Calculated properties

* a-InGaZnO$_{4}$ (cooling rate 3 K/ps), In atom (with a share of the trapped electrons; neighbours O at 2.27, 2.31 and 2.37 Å; nearest metal Zn at 3.00 Å; 2.82 Å from the defect) at interstitial H (charge -1; as a hydroxyl; nearest metals Ga at 2.3 Å, Zn at 2.4 Å, Zn at 2.5 Å, Zn at 2.6 Å and In at 2.6 Å): DFT (r2SCAN) (remark: not checked against measurements; a learned potential made the glass; it may ionize in a larger cell; metals trap two of the electrons, and in HSE06 such forms are almost never as stable as charge +1; without the cell's charged background, about 0.2 eV higher per unit of positive charge; with the core hole its sign may differ) initial-state indium 1s core-electron binding energy minus its mean value in the film without defects 0.27 eV, initial-state indium 1s core-electron binding energy minus that of the same atom without the defect -0.06 eV
* bare monoclinic HfO2(-111), ordered monolayer of the phosphonic acid C7H9O3P (R-PO(OH)2 → RPO3H* + H*, R = benzyl, H* on a surface anion): r2SCAN+rVV10 on rev-vdW-DF2 geometries (remark: this kind of calculation missed its lab check; at one density or more, a proton has passed between the heads, so the equation gives their average form; at one density or more, protons moved, so the layer isn't quite the equation's product) packing density with the lower energy per molecule (2.29 vs. 4.58) 2.29 molecules/nm²
* bare β-Si3N4(0001), C atom (bonded to H, O and 2 C; one of 4 alike) of intact adsorbed Ti(OiPr)4, coverage 0.67 per nm²: r2SCAN ΔSCF on r2SCAN+rVV10 geometries (remark: its lab check passed, but had no case like this; the surface is metastable, as it has a lower form) C 1s BE (vs. E$_{vac}$ of the adsorbate-free surface, one-point calibration to experiment) 292.42 eV
* adsorbate-free AlN(10$\bar{1}$0), ordered monolayer of the thiol C12H23F3S (R-SH → RS* + H*, R = 12,12,12-trifluorododecyl, H* on a surface anion): rev-vdW-DF2 (remark: not checked against measurements; a small difference, which magnifies errors) reaction energy ΔE$_{r}$ per molecule inserted into the monolayer (from 2.59 to 3.24 molecules/nm², negative if downhill) -4.2 eV, reaction energy ΔE$_{r}$ per molecule inserted into the monolayer (from 3.24 to 4.32 molecules/nm², negative if downhill) -3.7 eV
* bare diamond(100) with symmetric dimers (2×1), etch step NF3(g) → F (on 1 C) + NF2 (near the surface, with no covalent bond to it) (NF3 breaking its N-F bond), periodic slab with a lateral area of 1.01 nm²: r2SCAN+rVV10 (remark: r2SCAN+rVV10's magnetism here may be an artefact) change in zero-point energy from the adsorbed reactant to the transition state -0.03 eV, ΔZPE (separated reactants → TS) -0.02 eV, ZPE correction to E$_{ads}$ (before reaction) 0.01 eV
* bare WC(0001), ending in W, ordered monolayer of the carboxylic acid C11H5F17O2 (R-COOH → RCOO* + ½ H2, R = 1H,1H,2H,2H-perfluorodecyl), 2.73 molecules/nm², 1 per cell: r2SCAN+rVV10 on rev-vdW-DF2 geometries (remark: not checked against measurements; a carboxylate has bent over, and binds through its carbon too) per-molecule reaction energy ΔE$_{r}$ (from the uncoated surface and gaseous reactant, ΔE$_{r}$ < 0 favorable) -2.71 eV
* MgCp2 adsorbed on bare θ-TaN(0001), ending in Ta, coverage 1.12 × 10¹⁴ cm⁻², molecular state: rev-vdW-DF2 (remark: the same calculation in r2SCAN+rVV10 missed its lab check; partly dissociated, with a bond stretched by over 18%; the surface is metastable, as it has a lower form; at best metastable, as a reacted form is lower in r2SCAN+rVV10) electronic adsorption energy ΔE$_{ads}$, exothermic negative -4.50 eV
* a-GaZnO (Ga:Zn = 5:1), O atom (bonded to 3 Ga and 1 Zn; to 3 Ga without the defect; 3.56 Å from the defect) at an O vacancy holding two H (charge +2; as one H on metal and a hydroxyl; the missing O was bonded to 3 Ga; nearest metals Ga at 1.8 Å, Ga at 1.8 Å, Ga at 2.5 Å, Ga at 3.3 Å and Ga at 3.4 Å): HSE06 on r2SCAN geometries (remark: such values missed their lab check; a learned potential made the glass) ¹⁷O QCC (C_Q) 3.04 MHz
* non-polar orthorhombic (Pbcn) HfO2 with Y on 6.25% of the cation sites and compensating vacancies on 1.56% of the O sites, with the dopants filling adjacent cation planes in turn, normal to the polar phase's c axis, unstrained Hf$_{30}$Y$_{2}$O$_{63}$ supercell: DFT (r2SCAN) shortest pseudocubic lattice parameter 4.944 Å, length of the middle pseudocubic axis 5.230 Å, longest pseudocubic axis 5.711 Å
* HfZrO$_{4}$ (hafnium zirconate) (Pc), V$_{Hf}$, total magnetic moment 0 μB for q = -2 and 1 μB for q = -3, metastable configuration at q = -3: hybrid DFT (HSE06) (remark: a lower electronic state was found; one charge is never the lowest (negative U); one vibration describes it poorly; the host also self-traps holes; such barriers missed their lab check, and real ones can be far lower) classical activation energy for hole capture at charge -3, from the CC diagram 0.39 eV
* GaAl$_{3}$P$_{4}$ (P$\bar{4}$3m), Fe$_{i}$, ordered phase of the alloy: DFT (r2SCAN) shortest Fe–P bond length, q = +3 2.34 Å, shortest Fe–P bond length, q = +2 2.35 Å, shortest Fe–Ga bond length, q = 0 2.44 Å
* chd(ads) → cyclo[CH$_{2}$CHCHCHCHCH](ads) + H(ads) on O-precovered Mo(110) (10.7 O per nm²), 1.12 nm² cell, chd: 1,3-cyclohexadiene: RPBE//rev-vdW-DF2 (remark: the layer rearranges into a higher form than its reference, and a lower one may exist; the layer has a lower arrangement that the search missed) energy barrier for the surface reaction from the adsorbed initial state 0.47 eV
* OH-terminated α-cristobalite SiO$_{2}$(101) with 4.9 single Si-OH groups per nm², band of the rock of CH3 bonded to Ga (mixed with the motion of the slab's own bonds; 4 modes per cell) at the reacting site after the step O-SiMe3* + GaMe3 → O-GaMe2* + SiMe4 (earlier: SiMe3(NMe2) binds at O-H and loses NMe2 as HNMe2), lateral cell size 1.6 nm²: rev-vdW-DF2 (remark: not checked against measurements; the product may have lower forms; less sure, as it couples to atoms that were held) infrared intensity per cell for polarization perpendicular to the surface 53 km/mol
* InP (F-43m) with Ca on 1.56% of the In sites (3.1×10²⁰ cm⁻³), periodic array of neutral dopants, at the undoped r2SCAN+rVV10 lattice, no spin-orbit coupling: LAK on r2SCAN geometries (remark: not checked against measurements) number of free holes per dopant atom 1
* (010)-oriented β-Ga$_{2}$O$_{3}$ with a hydroxylated surface (5.8 bridging and 5.8 terminal OH per nm²), treated with HF to an adsorbed density of 5.8 nm⁻², removal of one surface atom as GaF3(g), lateral cell area of 1.37 nm²: rev-vdW-DF2//r2SCAN+rVV10 (remark: not checked against measurements; an upper bound; the starting surface has a lower form) removal energy at the easiest site found, with any ligands taken from the surface 4.20 eV
* gaseous Ru(CO)3(PF3), name: tricarbonyl(trifluorophosphine)ruthenium: G0W0@ωB97X-D3(BJ)//ωB97X-D3(BJ) (remark: not checked against measurements) binding energy of occupied level 13 counted down from the HOMO, degenerate levels counted once 16.9 eV, binding energy of occupied level 14 counted down from the HOMO, degenerate levels counted once 17.1 eV, binding energy of occupied level 15 counted down from the HOMO, degenerate levels counted once 18.4 eV, binding energy of occupied level 16 counted down from the HOMO, degenerate levels counted once 18.9 eV, binding energy of occupied level 17 counted down from the HOMO, degenerate levels counted once 19.2 eV, binding energy of occupied level 18 counted down from the HOMO, degenerate levels counted once 19.4 eV
* ZrSe$_{2}$-supported ZrSSe layer (S-Zr-Se bottom to top) under the AbC AcB → AbC BaC sliding transition, site order bottom to top, uppercase = anion, coherently strained layers: DFT (LDA) (remark: not checked against measurements; rough, as the gap is nearly or fully closed) change in the electrostatic potential jump, upper minus lower vacuum -138.7 mV, switchable 2D sheet polarization (half the size of the change in dipole per area normal to the plane) 0.614 pC/m, interlayer sliding barrier, starting from the AbC BaC stacking 10.94 meV per unit cell, sliding energy barrier per unit area, starting from AbC BaC stacking 0.931 meV/Å², interlayer sliding barrier, starting from the AbC AcB stacking 10.50 meV per unit cell, theoretical interlayer shear strength, sliding out of AbC BaC stacking 213 MPa
* initially bare amorphous Al2O3, after adsorbing 9.9 HBr per nm², 1.11 nm² cell: r2SCAN+rVV10 (remark: a rebuilt layer, which a real surface needn't reach; one patch of a glass that a learned potential made) ⟨q$_{Bader}$⟩ before modification, lifted surface O bonded to 1 added H -1.69 e, Bader charge after modification (mean), lifted surface O bonded to 1 added H -1.53 e, average length of the intact O–Al back bonds before surface modification (lifted surface O bonded to 1 added H) 1.685 Å, final mean length of the O–Al back bonds that survive modification, for surface O lifted and bonded to 1 added H 1.834 Å
* amorphous Ga-Zn oxide (Ga:Zn = 1:5), O atom (bonded to 1 Ga and 3 Zn; 2.43 Å from the defect) at an O vacancy holding one H (charge -1; as H on metal; the missing O was bonded to 1 Ga and 3 Zn; nearest metals Ga at 1.6 Å, Zn at 1.7 Å, Zn at 2.1 Å, Zn at 2.2 Å and Zn at 3.0 Å): DFT (r2SCAN) (remark: not checked against measurements; a learned potential made the glass; it may ionize in a larger cell; metals trap two of the electrons, and in HSE06 such forms are almost never as stable as charge +1; without the cell's charged background, about 0.2 eV higher per unit of positive charge; with the core hole its sign may differ) initial-state oxygen 1s core-electron binding energy minus its mean value in the film without defects 0.26 eV, initial-state oxygen 1s core-electron binding energy minus that of the same atom without the defect -0.26 eV
* an N vacancy with added H near the interface of SiO2 on the polar faces of GaN, 1.3 Å into the GaN from interface 1, the Ga face, (0001), of GaN against SiO2: hybrid DFT (HSE06) (remark: one site in one model; the passivant doesn't stay bonded at the defect; its depth differs with its charge) net spin magnetic moment in charge state +4 0.00 Bohr magnetons, shortest bond distance from the H atom, to a neighbouring O, charge state +4 0.970 Å, IAO charge of the H atom, charge state +4 0.44 e
* (111) superlattice composed of the perovskites BaTiO$_{3}$ and BaZrO$_{3}$, 3 and 1 cation planes alternating, σ = 0, space group P1, pseudocubic a ≤ b ≤ c, monodomain, T = 0 K, strain held fixed: DFT-PBEsol (remark: the same calculation in r2SCAN+rVV10 missed its lab check; functionals give different space groups; the cell is polar, so this may be a frozen ferroelectric's response) average static permittivity ⟨ε$_{s}$⟩ 119, zero-frequency relative permittivity along the layer normal 107, static dielectric constant ε$_{0}$ in the a direction 168, static relative permittivity along the b axis 125, ε$_{c}$(0) 64.0
* gaseous Ge(SiH3), name: (silyl)germanium: G0W0@ωB97X-D3(BJ)//ωB97X-D3(BJ) (remark: not checked against measurements) binding energy of occupied level 1 counted down from the HOMO, degenerate levels counted once 7.7 eV, binding energy of occupied level 2 counted down from the HOMO, degenerate levels counted once 8.8 eV, binding energy of occupied level 3 counted down from the HOMO, degenerate levels counted once 9.2 eV, binding energy of occupied level 4 counted down from the HOMO, degenerate levels counted once 12.5 eV, binding energy of occupied level 5 counted down from the HOMO, degenerate levels counted once 14.8 eV, binding energy of occupied level 6 counted down from the HOMO, degenerate levels counted once 15.6 eV
* Mg segregated to the Ir(111)/Ru(0001) coherent interface, solute coverage 1 atom per 0.77 nm², 1:1 coincidence cell, 0° rotation, Ru strained 0.5% and 0.5%: RPBE (remark: not checked against measurements; an idealized interface, with no sites tried inside the Ru) segregation energy at the most stable site, relative to a substitutional site in bulk Ir (negative = favorable segregation) 0.02 eV
* amorphous oxide with a metal composition of In:Ga:Zn = 2:1:1, O atom (bonded to 1 In, 1 Ga and 1 Zn; 2.47 Å from the defect) at an O vacancy with one H 2.9 Å away (charge -1; as H on metal; the missing O was bonded to 2 In, 1 Ga and 1 Zn; the metals nearest to the vacant site are Ga at 1.6 Å, In at 1.9 Å, Zn at 2.3 Å, In at 2.3 Å and Zn at 3.0 Å): DFT (r2SCAN) (remark: such values missed their lab check; a learned potential made the glass; it may ionize in a larger cell; metals trap two of the electrons, and in HSE06 such forms are almost never as stable as charge +1) ¹⁷O QCC (C_Q) 5.73 MHz, quadrupole asymmetry parameter η 0.51
* clean AlSb(110), reaction PH2C(CH3)3(g) → PHC(CH3)3* + H* (dissociative adsorption; PHC(CH3)3 goes to the Al atom and H to the Sb atom) at two bonded surface atoms (bare Al and bare Sb), 1.61 nm² cell: RPBE//r2SCAN+rVV10 (remark: r2SCAN+rVV10 missed its lab check on barriers) forward reaction barrier from the adsorbed state 1.48 eV, ΔE$_{TS}$ with reactants at infinite separation as reference 0.98 eV, E$_{a}$,rev 0.60 eV
* hydroxylated h-La$_{2}$O$_{3}$(0001) with 10.0 OH nm⁻², N atom (in C4H13N2OTi; bonded to 2 C and Ti; one of 2 alike) of the adsorbed product of the step O-Ti(NMe2)3* + H2O → O-Ti(NMe2)2(OH)* + HNMe2 (earlier: Ti(NMe2)4 binds at O-H and loses NMe2 as HNMe2), areal coverage of 0.83 per square nanometer: HSE06 ΔSCF on r2SCAN+rVV10 geometries (remark: not checked against measurements; one of several forms of this termination; the surface is metastable, as it has a lower form; the product may have lower forms; a little less sure, as it converged slowly) N 1s core-level shift with respect to N bound to 2 C and Ti in gaseous Ti(NMe2)4 -1.58 eV
* single helium atom on a suspended single-layer 1H-MoTe$_{2}$ membrane with one tellurium atom missing from its upper side: transition-state theory on RPBE-D3(0) on r2SCAN+rVV10 geometries (remark: not checked against measurements; rough, by a factor of ten or more; no tunnelling) log10 k (through-sheet barrier-crossing rate k in s⁻¹ per opening, from gas at 1 bar, 25 °C) -61.3, log10 k (through-sheet barrier-crossing rate k in s⁻¹ per opening, from gas at 1 bar, 400 °C) -23.4
* zinc-blende GaAs (F-43m), Ga on As's site next to interstitial H, net spin 1 μB at charge 0 and 0 μB at charge -1: HISS (remark: such barriers missed their lab check, and real ones can be far lower) electron capture barrier E$_{b}$ (classical, CCD, initial charge state q = 0) 0.43 eV, Marcus-theory energy barrier to electron capture, initial charge 0 0.65 eV, E$_{b}$ (Marcus), hole capture, q = -1 0.08 eV
* one adsorbed Al atom on a (111)-oriented Ir substrate compressed by 1.5% along both in-plane directions: r2SCAN+rVV10 (remark: this method missed its lab check on metal adatoms) E$_{ads}$ (vs. isolated atom, negative = bound) -4.625 eV
* the reaction NH2N* → NHN* + H* on Rh(100): RPBE//rev-vdW-DF2 (remark: not checked against measurements) ΔE$_{rxn}$ (species adsorbed separately) -0.50 eV
* amorphous La$_{2}$Si$_{2}$O$_{7}$ network, one triplet O2 molecule, at one cell's bottleneck, in a ring of 2 La, 2 Si and 4 O atoms, centred 2 Å from the nearest atom of the undisturbed glass, closest contact O to O 2.37 Å: r2SCAN on r2SCAN+rVV10 geometries (remark: not checked against measurements; a learned potential made the glass; bonds of the glass change; the search can miss sites where the gas takes an electron or reacts; a lower path may be missing) permeation barrier (highest point on the lowest-barrier path through the glass, relative to the free gas) 2.09 eV, activation energy for diffusion, from the most stable site to the top of the easiest path through the glass 1.68 eV
* PtAl$_{2}$ (platinum dialuminide) (Fm$\bar{3}$m), rhenium diffusion by exchange with a vacancy, substitutional on the Al site, paired with an Al vacancy, chemical potentials limited by the elemental phases or spontaneous vacancy formation, competing compounds neglected: DFT (r2SCAN) (remark: this method missed its lab check; a structure wasn't relaxed in its final electronic state; diffusion in real samples may be far faster) activation energy of diffusion with equilibrium vacancies, Pt-rich 2.80 eV, activation energy of diffusion with equilibrium vacancies, Al-rich 4.25 eV